First-principles data

Within ωB97M-V/SMD//B3LYP-D4, the breaking of the silicon-silicon bond in SiH$_{2}$(OH)-Si(OH)$_{3}$ (a molecular model of silicon) by the F⁻ ion in water (associative attack at 1 molar etchant, with 3 more water molecules included explicitly) (remark: this method missed its lab check) is found to have an electronic energy of the pre-reaction complex with respect to the separated reactants of -72.9 kJ/mol, a first-intermediate (adduct) electronic energy relative to the free reactants of -62.9 kJ/mol, an electronic energy change from the separated reactants to the second transition state, in which the Si–Si bond is cleaved of -9.7 kJ/mol, an electronic energy of the second intermediate (bond cleaved, new group on the central atom) relative to the separated reactants of -19.8 kJ/mol, an E(TS3) − E(separated reactants) for the step with 2 H transfers of 2.3 kJ/mol and a ΔE$_{el}$(separated reactants → product complex) of -190.0 kJ/mol.
Within r2SCAN meta-GGA, ZrCo3B2 (space group P6/mmm) (r2SCAN structure) (remark: the lattice has imaginary phonons at 295 K in one or more functionals) is found to have a ⟨v$_{F}$⟩ of 4.58 ×10⁵ m/s.
HF adsorbed on bare θ-TaN(0001), ending in Ta (coverage 1.12 per nm², reacted: split into F (on Ta) and H (on Ta), 1 F-H bond opened) was studied in r²SCAN+rVV10 (remark: the surface is metastable, as it has a lower form), where its closest bonding distance of adsorbate F to surface Ta equals 2.17 Å and its closest bonding distance of adsorbate H to surface Ta equals 1.99 Å.
Within rev-vdW-DF2, Mo(111) with adsorbed Al(CH$_{3}$) is found to have a total net Bader charge summed over the adsorbate atoms of 0.19 e, an adsorption-induced work function change at a coverage of one adsorbate per 1.2 nm² of -0.19 eV and a harmonic ν$_{max}$ of the adsorbate of 2936 cm-1.
Within r2SCAN meta-GGA, a Zn atom (bonded to 4 O and 1 H; to 4 O without the defect; 1.74 Å from the defect) at interstitial H (charge -1; as H on metal; nearest metals Zn at 1.7 Å, Zn at 1.7 Å, Zn at 2.9 Å, In at 2.9 Å and Zn at 3.1 Å) in amorphous ternary oxide containing indium and zinc in a mole ratio of 1 to 3 (remark: such values missed their lab check; a learned potential made the glass; usually not the lowest form at this charge) is found to have a ⁶⁷Zn NQCC (C_Q) of 24.3 MHz and a quadrupolar asymmetry of 0.79.
Within CCSD(T)//ωB97X-D3(BJ), gaseous Si(OEt)2 (name: diethoxosilicon) (remark: not checked against measurements) is found to have an IE_v of 9.09 eV and an AIE of 8.40 eV.
Within r²SCAN+rVV10, initially clean NiAl(110) after adsorption of 13.0 O atoms per nm² (0.92 nm² surface cell) (remark: a rebuilt layer, which a real surface needn't reach; r2SCAN+rVV10's magnetism here may be an artefact) is found to have a pre-modification mean Bader charge of surface Ni that becomes bonded to 1 added O of -1.81 e, a post-modification mean Bader charge of surface Ni bound to 1 added O of 0.06 e, a mean Ni–Al back-bond length before modification, for back bonds that stay intact, surface Ni bonded to 1 of the added O of 2.481 Å and a mean Ni–Al back-bond length after modification, intact back bonds of surface Ni bonded to 1 added O of 2.713 Å.
The reaction O-H* + B(OEt)3 → O-B(OEt)2* + EtOH (first ligand exchange) on α-cristobalite SiO2(101) with 4.9 single silanols per nm² (1.63 nm² cell) was studied in RPBE//r²SCAN+rVV10 (remark: not checked against measurements), where its adsorption energy before reaction (negative if bound) equals 0.12 eV, its net reaction energy including product desorption, from separated reactants to separated products equals -0.01 eV, its energy change from the separated reactants to the separated products, at the energetically preferred site found equals 0.15 eV, its energy of the adsorbed products relative to the separated reactants, before desorption equals 0.60 eV and its desorption energy of the gas-phase product equals -0.60 eV.